the elementary step RuOF4* + B* → RuOF3* + BF* on Ru(0001) was studied in rev-vdW-DF2 (remark: this method puts whole depositions too far uphill), where its reaction energy for separately adsorbed reactants and products equals -1.75 eV.
the elementary step CH2CH(CH)O* + O* → CH2CH(C)O* + OH* on Mo(321) was studied in rev-vdW-DF2 (remark: not checked against measurements), where its reaction energy for separately adsorbed reactants and products equals 0.10 eV.